Calculated properties

r2SCAN meta-GGA predicts that a (100) slab of calcium gallium arsenide Ca<sub>3</sub>Ga<sub>2</sub>As<sub>4</sub> in #58 (terminated by half a plane of Ca over Ga) has a mean in-plane tensile surface stress of 0.4 N/m.

r2SCAN meta-GGA gives a (0001) slab of Gd-Cd compound GdCd<sub>2</sub> in #191 (terminated by half a plane of Gd over 2 Cd) a mean in-plane tensile surface stress of 0.0 N/m.

r2SCAN meta-GGA gives a (010) slab of niobium cobalt boride NbCo<sub>2</sub>B in #14 (terminated by 2 Co over NbB) a mean in-plane tensile surface stress of 3.6 N/m.

r2SCAN meta-GGA gives a (100) slab of hafnium zirconium carbide Hf<sub>2</sub>Zr<sub>2</sub>C<sub>3</sub> in #12 (terminated by half a plane of C over Zr) a mean in-plane tensile surface stress of 0.8 N/m.

r2SCAN meta-GGA gives a (110) slab of Li-Sn compound Li<sub>7</sub>Sn<sub>2</sub> in #65 (terminated by half a plane of Li over 2 Li) a mean in-plane tensile surface stress of 0.8 N/m.

r2SCAN+rVV10 predicts that the (100) surface of PbC2O4·2H2O in Pnma (ending in 2 O over PbH2) has a mean in-plane tensile surface stress of 0.1 N/m.

r2SCAN meta-GGA gives the (101) surface of CuAl2-type Ta2Ni in I4/mcm (ending in Ta over Ni) a mean in-plane tensile surface stress of 2.9 N/m.

r2SCAN meta-GGA predicts that a (211) slab of lanthanum palladium sulfide LaPd<sub>3</sub>S<sub>4</sub> in #223 (terminated by half a plane of S over Pd) has a mean in-plane tensile surface stress of 0.9 N/m.

r2SCAN meta-GGA predicts that the (101) surface of Li2SrGeS4 in I-42m (ending in half a plane of Sr over S) has a mean in-plane tensile surface stress of 0.1 N/m.

r2SCAN meta-GGA predicts that a (001) slab of silver(I) disulfate (Ag<sub>2</sub>S<sub>2</sub>O<sub>7</sub>) in #2 (terminated by half a plane of O over half a plane of O and S) has a mean in-plane tensile surface stress of 0.5 N/m.

r2SCAN meta-GGA gives the (10-10) surface of Ca2LaCu6 in P6/mmm (ending in CaCu2 over LaCu2) a mean in-plane tensile surface stress of 0.1 N/m.

r2SCAN meta-GGA gives the (100) surface of V3Co in Pm-3n (ending in half a plane of V over V2Co) a mean in-plane tensile surface stress of 3.0 N/m.